Computed values

## hexagonal La2O3, Al(La)–Y(La) complex, charge -1, spin 1/2, about Cs symmetry, nucleus: La with 7 O at 2.34 to 2.74 Å, 3.98 Å from the atom with the most spin, mean of 2 alike
DD-PBE0 on HSE06 geometries results
net spin on the atom (in its Voronoi cell): 0.005 electrons

## m-HfO2, Sr(Hf)–Li(i) complex, charge 0, spin 1/2, about C1 symmetry, nucleus: Hf with 7 O at 2.02 to 2.21 Å, 2.2 Å from the atom with the most spin
r2SCAN on HSE06 geometries results
remark: this charge is never the stable one
net spin on the atom (in its Voronoi cell): -0.004 electrons

## HfZrO4 [Pc], Cr(Hf), polar orthorhombic phase, Hf and Zr in alternate (001) planes, charge +1, spin 1/2, about C1 symmetry, nucleus: Hf with 7 O at 2.09 to 2.26 Å, 3.55 Å from the atom with the most spin
DD-PBE0 on HSE06 geometries results
remark: may be spin-contaminated
net spin on the atom (in its Voronoi cell): 0.003 electrons

## zincblende SiGe [F-43m], Hg(Si), an ordered alloy, charge +1, spin 3/2, about Td symmetry, nucleus: Si with 4 Ge at 2.40 Å, 7.87 Å from the atom with the most spin, mean of 12 alike
HSE06 results
remark: the ground state is unsure; probably depends on the cell's size; sensitive to the k-mesh
net spin on the atom (in its Voronoi cell): 0.017 electrons
net s spin on the atom (in its PAW sphere): 0.001 electrons
net p spin on the atom (in its PAW sphere): 0.007 electrons
net d spin on the atom (in its PAW sphere): 0.001 electrons

## zincblende InP [F-43m], Mn(In), charge -1, spin 5/2, about Td symmetry, nucleus: In with 4 P at 2.55 to 2.56 Å, 8.35 Å from the atom with the most spin, mean of 12 alike
r2SCAN on HSE06 geometries results
net spin on the atom (in its Voronoi cell): 0.001 electrons

## 4H-SiC, Ag(i), 4H polytype, charge 0, spin 1/2, about Cs symmetry, nucleus: Si with 4 C at 1.87 to 1.90 Å and 1 Si at 2.55 Å, 2.55 Å from the atom with the most spin, mean of 2 alike
DD-PBE0 on HSE06 geometries results
remark: this charge is never the stable one
net spin on the atom (in its Voronoi cell): 0.038 electrons

## zincblende GaAs, Ga(As)–Ga(As) complex, charge +1, spin 1/2, about Cs symmetry, nucleus: Ga with 3 As at 2.45 to 2.54 Å and 1 Ga at 2.56 Å, 5.14 Å from the atom with the most spin
r2SCAN on HSE06 geometries results
remark: the ground state is unsure
net spin on the atom (in its Voronoi cell): -0.008 electrons

## anatase TiO2, Mn(Ti), charge +1, spin 2, about Cs symmetry, nucleus: Ti with 6 O at 1.91 to 1.99 Å, 3.0 Å from the atom with the most spin
HSE06 results
remark: a lower, rearranged state exists; a state with opposed spins is lower; the ground state is unsure
net spin on the atom (in its Voronoi cell): 0.006 electrons
net s spin on the atom (in its PAW sphere): 0.001 electrons
net p spin on the atom (in its PAW sphere): 0.001 electrons
net d spin on the atom (in its PAW sphere): 0.005 electrons

## sinoite (Si2N2O), C(N)–C(N) complex, charge 0, spin 1, about C1 symmetry, nucleus: Si with 1 O at 1.62 Å, 2 N at 1.72 to 1.73 Å and 1 C at 1.80 Å, 4.15 Å from the atom with the most spin
PBEsol on HSE06 geometries results
net spin on the atom (in its Voronoi cell): 0.016 electrons

## β-Si3N4, Mg(Si)–Si(N) complex, charge 0, spin 1/2, on the N site with 3 Si at a mean 1.73 Å, about Cs symmetry, nucleus: Si with 3 N at 1.75 to 1.76 Å, with the most spin
PBEsol on HSE06 geometries results
net spin on the atom (in its Voronoi cell): 0.257 electrons

## cubic diamond (C), Mg(C)–V(C) complex, charge -3, spin 1/2, about Ci symmetry, nucleus: C with 3 C at 1.49 to 1.51 Å and 1 Mg at 2.07 Å, with the most spin, mean of 2 alike
r2SCAN on HSE06 geometries results
net spin on the atom (in its Voronoi cell): 0.204 electrons

## diamond cubic Si, Au(Si)–Cr(i) complex, charge 0, spin 3/2, about C3v symmetry, nucleus: Si with 4 Si at 2.32 to 2.42 Å and 1 Cr at 2.51 Å, 2.51 Å from the atom with the most spin, mean of 3 alike
DD-PBE0 on HSE06 geometries results
remark: may be spin-contaminated; sensitive to the k-mesh
net spin on the atom (in its Voronoi cell): 0.081 electrons